formula	system	theory	remark	result
P42/nmc-phase ZrO2 whose cation sites are 3.12% La and whose anion sites are 1.56% H	cell and ions relaxed to zero stress, single Zr31LaO63H SQS cell	r2SCAN+rVV10	-	average Bader charge of La 2.12 e; average Bader charge of Zr 2.69 e; average Bader charge of O -1.35 e; average Bader charge of H -0.62 e
P42/nmc-phase ZrO2 whose cation sites are 6.25% La and whose anion sites are 3.12% Cl	cell and ions relaxed to zero stress, single Zr30La2O62Cl2 SQS cell	r2SCAN+rVV10	the tetragonal cell is distorted, and is tetragonal only on average	average Bader charge of La 2.17 e; average Bader charge of Zr 2.68 e; average Bader charge of Cl -0.71 e; average Bader charge of O -1.34 e
(La, Nb):ZrO2, antipolar orthorhombic Pbca, La/(all cations) = 6.25%, Nb/(all cations) = 6.25%	in-plane cell vectors of the polar phase's (001) plane scaled by 0% biaxial strain, own orientation of lowest energy, one special quasi-random Zr28La2Nb2O64 cell	r2SCAN+rVV10	-	average Bader charge of La 2.15 e; average Bader charge of Zr 2.69 e; average Bader charge of Nb 2.88 e; average Bader charge of O -1.33 e